DFT results

[PBE+U] BaFe2Al2O7 (space group C2/c): enthalpy of formation = -2.70 eV per atom
[PBEsol] ordered Ge0.75Sn0.25 (space group P3m1, No. 156): enthalpy of formation = 0.05 eV per atom